Calculated properties

Within DFT (PBEsol), AlGa₃In₂As₃P₃ (Cm, monoclinic) is found to have a P–neighbour distance averaged over the 4 closest atoms of 2.416 Å and an As–neighbour distance averaged over the 4 closest atoms of 2.521 Å. Pb₂Na₂K₂PN₃ (Fmm2, orthorhombic) was studied in DFT (PBE), where its P–neighbour distance averaged over the 4 closest atoms equals 2.746 Å. Within DFT (PBE), Ga₆P₂As₃Sb (Cm, monoclinic) is found to have a P–neighbour distance averaged over the 4 closest atoms of 2.430 Å.